Calculated properties

(1 0 0) LaSeCl surface in Pnma, 11.3 Å film by HSE06 => electron affinity χ 4.17 eV